{"formula": "Ca1 Sn1", "sg": "Cmcm, orthorhombic", "xc": "DFT (PBEsol)", "remark": "doubtful", "avg. Fermi velocity v_F [10⁵ m/s]": 3.812}